Task: estimate the hybrid DFT (HSE06) result for the (010) facet of SrCa5Se6 (C2/m, no. 12) (12.6 Å thick).
Answer: electron affinity 2.24 eV

Q: What does hybrid DFT (HSE06) give for an Al atom occupying a Co lattice site in Ir7Co (Fm-3m, no. 225) (on 1 of 4 sublattice sites)?
A: The substitution energy is -1.87 eV.

Q: What does DFT-LDA give for a (111)-oriented slab of Pd2Ni6N (approximately 8 Å thick, indexed in the ordered unit cell, with Co on the outermost Ni sites)?
A: The work function is 5.36 eV.

Q: What does DFT (PBEsol) give for Ni4Au2Ag3 (C2/m, no. 12)?
A: The energy of formation is 0.17 eV per atom.

Q: What does PET-OMat-S (machine-learned potential) give for IrCo (Pnma, no. 62)?
A: The volume is 12.7 Å³ per atom.

Q: What does r2SCAN+D3(BJ) give for a Cr atom occupying a Bi lattice site (next to 3 Bi) in sulphotsumoite (Bi3Te2S) (on 1 of 18 sublattice sites) (remark: doubtful: the moment doesn't fit the electron count, so bands are partly filled on this k-mesh)?
A: The theoretical gap between filled and empty levels is 0.000 eV.

Task: estimate the DFT (r2SCAN) result for Ba4BO7 (P1) (middle pair).
Answer: interaction energy of the pair (negative for attraction) -0.734 eV

Task: estimate the DFT (PBEsol) result for a neutral Pt vacancy in Sr2PtAl (R3m) (28-atom cell, from the pure elements).
Answer: defect formation energy 2.92 eV

Q: What does DFT (PBEsol) give for the (110) facet of RhPt5 (P4/mmm, no. 123) (7.8 Å thick)?
A: The work function is 5.67 eV.

Q: What does r2SCAN+D3(BJ)-ATM give for Ta6S11Br (P3) (far pair)?
A: The density of states within about 0.4 eV of the Fermi level is 0.515 states/eV per atom.

Task: estimate the DFT (r2SCAN) result for a Pb atom occupying a Ge lattice site in LT-TiPtGe (on 1 of 8 sublattice sites).
Answer: lattice constant a 5.992 Å, mean distance from the doped site to its 4 nearest neighbours 2.687 Å and change in volume per atom 2.284 %

Task: estimate the hybrid DFT (HSE06) result for LaInZnSe3 (P21/m, no. 11).
Answer: mean electron mass 0.30 electron masses

Q: What does r2SCAN+SOC give for a Pb atom occupying a Hf lattice site in Hf6CN (P-31c, no. 163) (on 1 of 24 sublattice sites)?
A: The density of states within about 0.4 eV of the Fermi level is 0.611 states/eV per atom.

Task: estimate the DFT (PBEsol) result for BaCo6As4 (I4/mmm, no. 139).
Answer: density of states within about 0.4 eV of the Fermi level 0.685 states/eV per atom, shear modulus (Hill average) 65.19 GPa, Young's modulus (Hill average) 166.3 GPa, elastic constant C11 224.0 GPa, elastic constant C12 92.41 GPa and elastic constant C13 85.26 GPa

Q: What does DFT (PBEsol) give for VPdAu (C2/c, no. 15)?
A: The theoretical band gap is 0.00 eV.

Q: What does r2SCAN+rVV10 give for a neutral vacant Sr site in KSrBr3 (R-3, no. 148) (30-atom supercell, elemental reference states) (remark: doubtful: it includes the strain energy of another functional's geometry)?
A: The defect formation energy is 8.41 eV.

Task: estimate the hybrid DFT (HSE06) result for a P atom occupying an O lattice site in rutile vanadium(IV) oxide (P42/mnm, no. 136) (on 1 of 16 sublattice sites) (remark: doubtful: the cell isn't fully relaxed).
Answer: substitution energy 4.31 eV

Q: What does DFT-LDA give for a neutral vacant Pt site in IrPtSi (F-43m, no. 216) (48-atom supercell, elemental reference states) (remark: doubtful: it includes the strain energy of another functional's geometry)?
A: The defect formation energy is 2.88 eV.

Q: What does DFT (r2SCAN) give for a neutral vacant Zr site (next to 2 In and 10 Zr) in Zr7In (Fm-3m, no. 225) (32-site supercell)?
A: The density of states within about 0.4 eV of the Fermi level is 1.292 states/eV per atom.

Q: What does r2SCAN+rVV10 give for the (11-20) facet of ZnMoF6 (R-3, no. 148) (13.0 Å thick)?
A: The ionization potential is 6.16 eV.

Task: estimate the hybrid DFT (HSE06) result for a neutral O vacancy (2-fold site) in Hg2Sb2O7 (Fd-3m) (44-atom cell).
Answer: theoretical widest gap near the Fermi level 1.346 eV and theoretical gap between filled and empty levels 1.346 eV

Q: What does MS0 give for a Sb atom occupying a P lattice site (site 1 of 4) in In6GaP4As3 (P1, no. 1) (on 1 of 8 sublattice sites)?
A: The theoretical widest gap near the Fermi level is 0.363 eV and the theoretical gap between filled and empty levels is 0.363 eV.

Task: estimate the DFT (PBEsol) result for a Cu atom occupying a Ge lattice site (4-fold site) in trigermanium tetranitride (Ge3N4) (I41/amd, no. 141) (on 1 of 12 sublattice sites).
Answer: substitution energy 4.33 eV

Q: What does hybrid DFT (HSE06) give for Pb7S3Se3Te (P1, no. 1)?
A: The theoretical widest gap near the Fermi level is 0.866 eV and the theoretical gap between filled and empty levels is 0.866 eV.

Q: What does DFT (r2SCAN) give for AgAl (P4/mmm, no. 123)?
A: The lattice constant a is 2.843 Å, the lattice constant c is 16.44 Å, the density is 6.743 g/cm³, the mean distance to the nearest neighbour is 2.830 Å and the shortest distance between two atoms is 2.818 Å.

Q: What does rVV10 give for a 2D sheet of KOsOBr4 (C2/m, no. 12) (layer number N = 1)?
A: The work function is 6.47 eV.

Q: What does rVV10 give for a neutral vacant At site in AlSeAt (C2/m, no. 12) (36-site supercell)?
A: The net spin moment of the cell is 1 μB and the largest spin moment on one atom is 0.297 μB.

Task: estimate the hybrid DFT (HSE06) result for the (0001) facet of Ta3W4Mo2 (P-3m1, no. 164) (16.5 Å thick).
Answer: density of states within about 0.2 eV of the Fermi level 0.552 states/eV per atom

Q: What does DFT (r2SCAN) give for RbAgZnS2 (Cmme, no. 67)?
A: The lattice constant a is 5.896 Å, the lattice constant b is 13.45 Å and the lattice constant c is 6.371 Å.

Q: What does hybrid DFT (HSE06) give for a Pb atom occupying a Ga lattice site (6-fold site) in Y3Cu2Ga9 (C2/m, no. 12) (on 1 of 18 sublattice sites) (remark: doubtful: it includes the strain energy of another functional's geometry)?
A: The substitution energy is 1.07 eV.

Q: What does hybrid DFT (HSE06) give for Al2S2Te (I41md, no. 109)?
A: The hole mass (harmonic mean over directions) is 1.727 m_e.

Q: What does DFT (PBEsol) give for a (001)-oriented slab of Zr3As2 (about 10 Å thick, with tantalum in place of the outermost zirconium)?
A: The mean distance to the nearest neighbour is 2.667 Å, the height between the outermost atoms is 8.874 Å and the distance from a replaced site to the nearest atom of the rest of the film is 2.592 Å.